{"compound": "Ca2AlGeAs", "space_group": "P-1", "method": "SCAN+rVV10", "computed E_LUMO − E_HOMO [eV]": 0.069}
{"compound": "Mo1 N1 Ta1(11-20)", "space_group": "R3m, No. 160", "system": "thickness t = 5.9 Å", "method": "r2SCAN", "computed bandgap energy [eV]": 0.00}
{"compound": "Ba1 O6 Ru1 V1", "space_group": "P312, No. 149", "method": "HSE06", "remark": "not the ground state", "max. atomic spin moment m_s [μB]": 1.812, "directional harmonic mean hole mass ⟨1/m_h*⟩⁻¹ [m_e]": 1.224}
{"compound": "L12 TaCo3", "space_group": "Pm-3m, No. 221", "system": "substitutional Sb impurity at the Ta site, 25% Sb doping", "method": "PBEsol+DMFT", "largest persistent d-electron local moment in the paramagnet [μB]": 0.243, "max. instantaneous d moment [μB]": 1.440}
{"compound": "Ru1 Ta4 W1", "system": "(110)-cut slab, t ≈ 9 Å, outermost Ru atoms replaced with Co", "method": "PBEsol", "work function [eV]": 4.53}
{"compound": "Se2 V1", "space_group": "R3m, No. 160", "system": "free-standing 2D crystal, 3-layer", "method": "r2SCAN+D3(BJ)", "computed bandgap energy [eV]": 0.21}
{"compound": "D019 WIr3(0001)", "system": "thickness t = 6.6 Å", "method": "PBEsol", "computed bandgap energy [eV]": 0.00}
{"compound": "Al3 Ga1 P2 Sb2(010)", "space_group": "Cm, No. 8", "system": "thickness t = 6.2 Å", "method": "HISS", "E_vac − E_VBM [eV]": 5.88}